First-principles data

* AlN(10-10), with one NH2 on each top Al and one H on each top N, band of the symmetric N-H stretch of hydrogen-bonded NH2 bonded to Al and Hf (one mode per cell) at the reacting site after the step N-H* + N-Hf(NH2)3* → (N)2Hf(NH2)2* + NH3 (earlier: HfCl4 binds at N-H and loses Cl as HCl, then NH3 replaces the grafted group's Cl with NH2, releasing HCl (three times)), 0.9 nm² cell: GGA-PBEsol (remark: not checked against measurements; the product may have lower forms; rough, from few k-points) infrared intensity per cell, sum of the two in-plane polarizations 20 km/mol
* α-cristobalite SiO2(101) with 4.9 single silanols per nm², band of the bend of OH bonded to Si (mixed with the Si-O stretch of OH bonded to Si; motion of the slab's own bonds; the lower in wavenumber of 2 such; 4 modes per cell) at the reacting site before the step O-MoOCl3* + H2O → O-MoOCl2(OH)* + HCl (earlier: MoOCl4 binds at O-H and loses Cl as HCl), 1.6 nm² cell: GGA-PBEsol (remark: not checked against measurements) per-cell infrared absorption intensity for light polarized normal to the surface 110 km/mol
* Si(100)-2×1 saturated with one NH₂ and one H per dimer (NH₂ groups aligned on one side of the row), band of the bend of SiH bonded to three Si (6 modes per cell) at the reacting site before the step N-H* + HfCl4 → N-HfCl3* + HCl, lateral cell size 1.2 nm²: rev-vdW-DF2 (remark: not checked against measurements) per-cell infrared absorption intensity for light polarized normal to the surface 1.3 km/mol
* a-InGaZnO₄ (6.9 OH/nm²), band of the bend of OH bonded to Ga and In (the lower in wavenumber of 2 such; one mode per cell) at the reacting site after the step O-SiH2(NHtBu)* + H2O → O-SiH2(OH)* + tBuNH2 (earlier: SiH2(NHtBu)2 binds at O-H and loses NHtBu as tBuNH2), lateral cell size 1.2 nm²: r2SCAN+rVV10 (remark: not checked against measurements; one small patch, and a learned potential made the glass; the product may have lower forms) per-cell infrared absorption intensity for light polarized normal to the surface 3.7 km/mol
* β-Si₃N₄(10-10) with NH₂ and NH coverages of 4.5 and 4.5 nm⁻², band of the N-H stretch of NH bonded to two Si (2 modes per cell) at the reacting site before the step N-H* + Hf(NMe2)4 → N-Hf(NMe2)3* + HNMe2, lateral cell size 1.3 nm²: GGA-PBEsol (remark: not checked against measurements) per-cell infrared absorption intensity for light polarized normal to the surface 6.3 km/mol
* MgO(100), clean surface, band of the C-H stretch of CH3 bonded to N (the highest in wavenumber of 3 such; 2 modes per cell) at the reacting site after the step SiMe3(NMe2) → SiMe3* + NMe2*, lateral cell size 1.4 nm²: r2SCAN+rVV10 (remark: not checked against measurements; the product may have lower forms) per-cell infrared absorption intensity for light polarized normal to the surface 5.4 km/mol
* a-HfO₂ (6.7 OH/nm²), band of the bend of OH bonded to Hf (mixed with the bend of OH bonded to two Hf; Hf-O stretch of OH bonded to two Hf; the lower in wavenumber of 2 such; one mode per cell), lateral cell size 1.2 nm²: GGA-PBEsol (remark: not checked against measurements; one small patch, and a learned potential made the glass) per-cell infrared absorption intensity for light polarized normal to the surface 8.9 km/mol
* (0001)-oriented hexagonal La₂O₃ with a hydroxylated surface (OH coverage: 10.0 nm⁻²), band of the bend of OH bonded to three La (the lower in wavenumber of 2 such; 5 modes per cell) at the reacting site after the step O-H* + MoO2Cl2 → O-MoO2Cl* + HCl, lateral cell size 1.2 nm²: GGA-PBEsol (remark: not checked against measurements; one of several forms of this termination; the product may have lower forms; rough, from few k-points) infrared intensity per cell, sum of the two in-plane polarizations 1100 km/mol
* clean Rh(111) surface, band of the antisymmetric deformation of CH3 bonded to two Rh (mixed with the umbrella of CH3 bonded to two Rh; the higher in wavenumber of 2 such; one mode per cell) at the reacting site after the step AlMe3 → AlMe2* + Me*, lateral cell size 1.0 nm²: r2SCAN+rVV10 (remark: not checked against measurements; the product may have lower forms) per-cell infrared absorption intensity for light polarized normal to the surface 0.1 km/mol
* 3C-SiC(001)-2×1 surface, H-covered apart from the reacting site, band of the Si-H stretch of SiH bonded to two C and Si (one mode per cell) beside the reacting site before the step C2H2(g) → C2H2* (at the two atoms of one dimer (bare Si and bare Si)), lateral cell size 1.5 nm²: GGA-PBEsol (remark: not checked against measurements) per-cell infrared absorption intensity for light polarized normal to the surface 5.4 km/mol
* H-passivated Ge(100)-2×1 surface made up of H–Ge–Ge–H dimers, band of the Ge-N stretch of N bonded to two C and Ge (mixed with the symmetric N-C stretch of CH3 bonded to N; one mode per cell) at the reacting site after the step Ge-H* + SiMe3(NMe2) → Ge-NMe2* + SiHMe3, lateral cell size 1.3 nm²: GGA-PBEsol (remark: not checked against measurements; the product may have lower forms) per-cell infrared absorption intensity for light polarized normal to the surface 6.5 km/mol
* clean Ir(111) surface, band of the antisymmetric deformation of CH3 bonded to Si (6 modes per cell) at the reacting site after the step SiHMe3 → SiMe3* + H*, lateral cell size 1.0 nm²: r2SCAN+rVV10 (remark: not checked against measurements; the product may have lower forms) per-cell infrared absorption intensity for light polarized normal to the surface 3.1 km/mol
* Ru(0001), with a quarter layer of O in hcp hollows (2×2), band of the torsion of CH3 bonded to three Ru (one mode per cell) at the reacting site after the step AlMe3 → AlMe2* + Me*, 1.0 nm² cell: GGA-PBEsol (remark: not checked against measurements; the product may have lower forms) per-cell infrared absorption intensity for light polarized normal to the surface 0.0 km/mol
* clean Mo(110) surface, band of the rock of CH3 bonded to In (2 modes per cell) at the reacting site after the step InMe3 → InMe2* + Me*, lateral cell size 1.1 nm²: r2SCAN+rVV10 (remark: not checked against measurements; the product may have lower forms) per-cell infrared absorption intensity for light polarized normal to the surface 0.9 km/mol
* hydroxylated monoclinic ZrO₂(001) (bridging OH density 7.5 nm⁻²), band of the bend of OH bonded to two Zr (the 2nd highest in wavenumber of 4 such; 3 modes per cell) at the reacting site after the step O-H* + HfCl4 → O-HfCl3* + HCl, lateral cell size 1.1 nm²: GGA-PBEsol (remark: not checked against measurements; the product may have lower forms; rough, from few k-points) infrared intensity per cell, sum of the two in-plane polarizations 720 km/mol
* H₂S-covered zinc-blende ZnS(110) (one molecule per topmost Zn, degree of dissociation into SH and H equal to 1/3), band of the rock of SH2 bonded to Zn (mixed with the wag of SH2 bonded to Zn; the higher in wavenumber of 2 such; one mode per cell) at the reacting site before the step S-H* + HfCl4 → S-HfCl3* + HCl, lateral cell size 1.2 nm²: rev-vdW-DF2 (remark: not checked against measurements) per-cell infrared absorption intensity for light polarized normal to the surface 0.0 km/mol